Computed values

[rev-vdW-DF2//r2SCAN+rVV10] amorphous SiO2 surface bearing 4.1 OH groups per nm², reaction Ru(acac)2(CO)2 → Ru(acac)2(CO)* + CO (Ru(acac)2(CO)2 = bis(acetylacetonato)dicarbonylruthenium) at a full inhibitor layer of acetic acid (bound by AcOH + OH* → C2H3O2* + H2O; 3.4 per nm²), lateral cell area: 1.45 nm² (remark: not checked against measurements; one patch of a glass that a learned potential made; the slab has a lower form): adsorbed-product state energy with respect to the isolated reactants = 1.35 eV
[RPBE//rev-vdW-DF2] Al(dmap)Cl2 adsorbed on Al-terminated θ-CuAl2(001), dmap: 1-dimethylamino-2-propoxide (remark: the same calculation in rev-vdW-DF2 missed its lab check): adsorption energy ΔE_ads (exothermic negative) = -0.47 eV, formation energy (against Al(s), CH4(g), H2O(g), NH3(g), HCl(g) and H2(g)) = 1.63 eV
[rev-vdW-DF2] bare monoclinic ZrO2(-111), ordered monolayer of the phosphonic acid C18H39O3P (R-PO(OH)2 → RPO3H* + H*, R = octadecyl, H* on a surface anion), 2.25 molecules per nm², 1 per cell (remark: this kind of calculation missed its lab check; protons moved, so the layer isn't quite the equation's product): d_SAM (top uncoated-surface atom to top adsorbate atom, excl. H) = 11.8 angstrom
[ωB97M-V//ωB97X-D3(BJ)] reaction Sn(O2CH)(g) + e⁻ → Sn⁻(g) + O2CH(g) (remark: not checked against measurements): thermochemical reaction threshold ΔE(0 K) = 3.04 eV
[PBEsol ΔSCF on r2SCAN+rVV10 geometries] bare RuAl(110), C atom (in C10H9Co2O4; bonded to O and Co, and to 2 Ru and Al of the surface) of reacted dicobalt hexacarbonyl tert-butylacetylene (split into C10H9Co2O4 (on Al and Ru), 2 × CO (on Ru) and H (on Ru)), coverage 1.00 per nm² (remark: not checked against measurements; other products may be lower): core-level C 1s binding-energy shift (relative to C bonded to O and Co in gaseous CCTBA, after adding the adsorbate-free surface's work function) = -2.99 eV
[RPBE//rev-vdW-DF2] Ru adatom on P-precovered Ru(0001) (5.9 P/nm²), simulation cell of 1.02 nm² in the surface plane (remark: the same calculation in rev-vdW-DF2 missed its lab check on clean surfaces; the surface itself rearranges): ΔEf (reference: Ru(s)) = 0.24 eV, adsorption energy difference from the bare surface (positive if weaker) = -1.00 eV
[HSE06-D3//r2SCAN+rVV10] oxygen adatom on amorphous HfO2 with a surface OH density of 6.7 per nm², 0.84 adsorbates per nm² (remark: not checked against measurements; one small patch, and a learned potential made the glass; a bond of the surface opens): adsorbate binding energy Eb (more negative = stronger binding) = -2.41 eV, E_ads (vs. ½ O2) = 0.30 eV
[DFT (r2SCAN)] melt-quenched amorphous InGaZnO4 (quench rate 270 K/ps), Zn atom (bonded to 5 O; 2.65 Å from the defect) at interstitial H (charge +1; as a hydroxyl; nearest metals Ga at 2.6 Å, Zn at 2.7 Å, In at 2.7 Å, In at 3.0 Å and In at 3.0 Å) (remark: such values missed their lab check; a learned potential made the glass; includes a lasting rearrangement of the glass): ⁶⁷Zn C_Q = 16.6 MHz, electric-field-gradient (EFG) asymmetry η = 0.85
[DFT (r2SCAN)] Ta2Be intermetallic [I4/mcm]: unit cell dimension a = 6.013 angstrom, lattice parameter c = 4.892 angstrom; vs measured: a = 5.99, c = 4.85 Å (CuAl2 type)
[r2SCAN (VASP)] Ge [Fd-3m], C_Ge at the (111) intrinsic stacking fault, defect charge 0, its bulk site taken as zero (remark: not checked against measurements): site energy at 0.4 Å from the fault center (hexagonal stacking) = 0.039 eV, site energy at 2.9 Å from the fault center (hexagonal stacking) = 0.062 eV, site energy at 3.7 Å from the fault center (cubic stacking) = -0.007 eV, site energy at 10.3 Å from the fault center (cubic stacking) = 0.002 eV
[PBEsol on HSE06 geometries] cassiterite (SnO2), Al_Sn, charge 0, spin 1/2, about C2v symmetry, nucleus: Sn with 6 O at 2.06 to 2.09 Å, 4.86 Å from the atom with the most spin, mean of 4 alike: spin-up minus spin-down electron count in the atom's Voronoi cell = 0.000 electrons
[transition-state theory on HSE06-D3(BJ)//r2SCAN+rVV10 with a ωB97M-V cluster correction] Si(111) terminated with one H per outermost Si atom, etch step I(g) → I (on the site's own Ge), with the surface's Ge-I parted (the first reaction of I• near the Ge-Si back bond of (*Si)GeI3), lateral cell area of 1.15 nm² (remark: r2SCAN+rVV10 missed its lab check on barriers; a barrierless path may exist; another bond may react more easily; its electronic state is in doubt; semilocal DFT tends to lower or remove radicals' barriers; without the halogen atom's spin-orbit coupling): base-10 logarithm of the forward rate per unoccupied site in s⁻¹, from the gas at 1 Torr, 25 °C = -13.4, base-10 logarithm of the forward rate per unoccupied site in s⁻¹, from the gas at 1 Torr, 250 °C = -5.9, base-10 logarithm of the forward rate per unoccupied site in s⁻¹, from the gas at 1 Torr, 600 °C = -1.9
[r2SCAN+rVV10] rutile-phase TiO2 containing 1 Mg in place of Ti and 1 vacant O site per 8 formula units, coherent epitaxial (101) film on RuO2, most stable of the arrangements tested, P1 structure, in the ideal rutile frame (remark: this method missed its lab check; for one orientation of the dopants; r2SCAN+rVV10 missed a lab check of how strain shifts anatase's soft mode; undoped rutile TiO2 comes out much too soft): a-axis soft-mode frequency = 93 1/cm, frequency of the b-polarised soft phonon = 125 1/cm, soft TO mode frequency for E ∥ c = 125 1/cm, proportion of the ionic dielectric response along a arising from the soft phonon = 0.15, soft-mode share of the b-axis lattice permittivity = 0.17, soft-mode fraction of the ionic dielectric constant along c = 0.10
[r2SCAN with HSE06 band edges] C [Fd-3m], K_C, dopant-favourable growth limit, (Δμ_K, Δμ_C) = (-0.47, 0.12) eV with respect to the elements (remark: not converged with the cell's size; not checked against measurements): formation energy at the VBM for charge state +1 = 17.82 eV, formation energy at the VBM for charge state 0 = 20.09 eV, formation energy at the VBM for charge state -1 = 23.34 eV, formation energy at the VBM for charge state -2 = 27.72 eV, formation energy ΔEf with the Fermi level at the center of the bandgap = 20.09 eV
[HSE06 on r2SCAN geometries] amorphous In-Ga mixed oxide with a molar In-to-Ga ratio of 2:1, In atom (bonded to 7 O; 2.70 Å from the defect) at interstitial H (charge +1; as a hydroxyl; nearest metals In at 2.4 Å, In at 2.6 Å, In at 2.7 Å, In at 2.7 Å and Ga at 2.9 Å) (remark: such values missed their lab check, which had only other elements; a learned potential made the glass; the sign means little, as η is near 1): ¹¹⁵In nuclear quadrupole coupling constant (C_Q) = -269 MHz
[r2SCAN with semicore states] amorphous In-Zn oxide (In:Zn = 1:5), O atom (bonded to 1 In and 3 Zn at 1.97 to 2.17 Å), defect-free, quenched sample 1 (remark: such values missed their lab check; a learned potential made the glass): ¹⁷O quadrupolar coupling constant C_Q = -1.75 MHz